{"compound": "monoclinic Ca5AgO6", "space_group": "C2/m", "method": "r2SCAN", "gap slope with pressure [meV/GPa]": -8.2, "calculated gap slope with log volume [eV]": 0.93, "calculated least direct gap slope with log volume [eV]": 0.91, "log moment slope with log volume": 0.18, "hydrostatic bulk modulus [GPa]": 113}
{"compound": "C22H22CoN8O6S2", "space_group": "P-1", "method": "r2SCAN+rVV10", "elastic constant (C11) [GPa]": 18.6, "elastic constant (C12) [GPa]": 5.8, "elastic constant (C13) [GPa]": 9.6, "elastic constant (C22) [GPa]": 31.2, "elastic constant (C23) [GPa]": 14.3, "elastic constant (C33) [GPa]": 35.0}
{"compound": "rhombohedral HfPt4Al3", "space_group": "R-3m", "method": "r2SCAN", "permittivity at 633 nm (ε1)": -9.6, "permittivity at 633 nm (ε2)": 17}
{"compound": "rhombohedral CuAu12Zn7", "space_group": "R-3", "method": "r2SCAN", "plasma frequency [eV]": 5.73, "rms Fermi velocity [×10⁵ m/s]": 9.02, "resistivity times mean free path [×10⁻¹⁶ Ω m²]": 14.2, "lowest plasma frequency [eV]": 4.92, "highest plasma frequency [eV]": 6.09, "resistivity times mean free path along best axis [×10⁻¹⁶ Ω m²]": 12.8}
{"compound": "tetragonal Na2MnAlS4", "space_group": "I-4", "method": "r2SCAN", "hole mass (in the ab plane) [m_e]": 2.6, "hole mass (along c) [m_e]": 2.2}
{"compound": "C10H7ClO", "space_group": "Pna21", "method": "r2SCAN+rVV10 shifted to the HSE06 gap", "onset of direct absorption at 1 per μm [eV]": 3.38, "calculated onset above band gap [eV]": 0.02, "onset of direct absorption at 10 per μm [eV]": 3.54, "direct absorption at 589 nm [per μm]": 0.00, "efficiency of an ideal solar cell 0.5 μm thick by direct absorption [%]": 1.8}
{"compound": "monoclinic Ba2Sb2Se5", "space_group": "P21", "method": "r2SCAN+rVV10", "energy of formation [eV/atom]": -1.3}
{"compound": "UPuO5", "space_group": "C2/c", "method": "r2SCAN+U", "volume [Å³/atom]": 16}
{"compound": "triclinic NH4ZnBP2O8", "space_group": "P-1", "method": "r2SCAN shifted to the HSE06 gap", "onset of direct absorption at 1 per μm [eV]": 7.45, "calculated onset above band gap [eV]": 0.49, "onset of direct absorption at 10 per μm [eV]": 8.41, "direct absorption at 589 nm [per μm]": 0.00, "efficiency of an ideal solar cell 0.5 μm thick by direct absorption [%]": 0.0}
{"compound": "ZnRh2Te4", "space_group": "Fd-3m", "method": "r2SCAN+rVV10", "energy of formation [eV/atom]": -0.4}
{"compound": "La3ZrPd12", "space_group": "P4/mmm", "method": "r2SCAN", "reflectance (450 nm) [%]": 52, "reflectance (550 nm) [%]": 56, "reflectance (633 nm) [%]": 52, "reflectance (650 nm) [%]": 51}
{"compound": "Cs3OsO5", "space_group": "Cmcm", "method": "r2SCAN", "nearest neighbours (Os–O) [Å]": 1.78, "nearest neighbours (Cs–O) [Å]": 2.95}
{"compound": "tetragonal NaHg2TcO4", "space_group": "I-4m2", "method": "r2SCAN+rVV10", "nearest neighbours (Tc–O) [Å]": 1.71, "nearest neighbours (Na–O) [Å]": 2.19, "nearest neighbours (Hg–O) [Å]": 3.47}
{"compound": "orthorhombic Sc6CuAg5", "space_group": "Immm", "method": "r2SCAN", "mean Bader basin volume (Sc) [Å³]": 12.1, "mean Bader basin volume (Cu) [Å³]": 24.2, "mean Bader basin volume (Ag) [Å³]": 27.3}
{"compound": "LiNpCu2P2", "space_group": "P-3m1", "method": "r2SCAN", "sizes of spin moments (with spin-orbit coupling, Np) [μB]": 3.46, "net spin moment (with spin-orbit coupling) [μB per formula unit]": 3.84}
{"compound": "orthorhombic Ba4Ti2IrO10", "space_group": "Cmce", "method": "r2SCAN shifted to the HSE06 gap", "calculated onset above band gap [eV]": 0.80, "onset of direct absorption at 10 per μm [eV]": 3.38, "direct absorption at 589 nm [per μm]": 0.032, "efficiency of an ideal solar cell 0.5 μm thick by direct absorption [%]": 7.9}